Simulation summary

## Sc<sub>7</sub>Bi<sub>7</sub>LaSbO<sub>24</sub> [R3]
r²SCAN results
magnetic moment per atom: 0.00 μ_B/atom

## YBiSc2(BO3)4 [#1]
HSEsol results
E<sub>form</sub>: -2.92 eV atom⁻¹

## BiAs<sub>3</sub>O<sub>6</sub> [P-1]
r²SCAN results
crystal elongation from the Wulff construction: 1.51
equilibrium crystal shape (ECS) flatness: 5.92
surface area fraction of the dominant form on the equilibrium crystal shape: 78 %
formation energy E<sub>f</sub> of 5 nm NPs: -1.268 eV atom⁻¹

## NiCaSi [Pnma]
PBEsol results
ρ<sub>calc</sub>: 4.25 g/cm3
ΔE vs. competing phases: 56 meV per atom
electronic DOS g(E<sub>F</sub>): 0.58 per eV per atom

## BiLa<sub>5</sub>S<sub>9</sub> [Cmc2<sub>1</sub>]
r2SCAN+rVV10 results
ρ<sub>calc</sub>: 5.17 g/cm3
ΔE vs. competing phases: 16 meV per atom
cohesive energy (E<sub>coh</sub>): 5.59 eV atom⁻¹

## m-zirconia
r²SCAN results
ρ<sub>calc</sub>: 5.78 g/cm3
cohesive energy (E<sub>coh</sub>): 7.53 eV atom⁻¹
experiment: density = 5.89 g/cm³ (baddeleyite, specific gravity), cohesive energy = 7.63 eV per atom (monoclinic, atomization enthalpy at 298 K, thermochemical cycle)

## W4SiTe8 [F-43m]
r2SCAN+rVV10 results
E<sub>form</sub>: -0.01 eV atom⁻¹

## LiY5Al3 [P63/mcm]
r²SCAN results
V/N: 25.8 Å3/atom